Au2InSe5Y (#2) by r2SCAN+rVV10 -> energy above the lowest-energy combination of other phases 32 meV/atom
CaCu3O12Tc3Ti (#148) by r2SCAN+U -> theoretical density 6.08 g/cc
La2Ni2Te5 (#12) by r2SCAN+rVV10 -> net magnetic moment μ 0.00 Bohr magnetons per atom
Bi5Zr3 (#191), without spin polarization by r2SCAN+rVV10 -> formation energy per atom -0.13 eV/atom
MgMoN5ScV2(0001) slab (#186) by DFT (PBEsol) -> surface energy σ 2.22 J/m^2
S2Sr (#140) by r2SCAN meta-GGA -> atomic volume 24.0 Å^3/atom
O5SnTi2 (#4) by r2SCAN+rVV10 -> computed bandgap 1.30 eV
GeO5RuSr (#15) by r2SCAN meta-GGA -> theoretical density 5.52 g/cc, energy above the lowest-energy combination of other phases 18 meV/atom, cohesion energy 5.28 eV/atom